DFT results

PBE0-D3(BJ) run on gas-phase reaction Cu(hfac)(CO) → Cu(hfac) + CO, hfac: hexafluoroacetylacetonato finished: Cu-C distance to the leaving ligand in the reactant = 1.775 Å, total Wiberg-Mayer bond order to the leaving ligand = 0.72, relaxed force constant of the bond that breaks = 263 N/m, Bader charge on the leaving ligand in the reactant = -0.06 e, electronic dissociation energy to unrelaxed fragments = 181 kJ/mol
PBE0-D3(BJ) run on gas-phase reaction Cu(hfac)(C2Me2) → Cu(hfac) + butyne, C2Me2: 2-butyne, butyne: 2-butyne, hfac: hexafluoroacetylacetonato finished: Cu-C distance to the leaving ligand in the reactant = 1.939 Å, total Wiberg-Mayer bond order to the leaving ligand = 0.70, Bader charge on the leaving ligand in the reactant = 0.02 e, electronic dissociation energy to unrelaxed fragments = 223 kJ/mol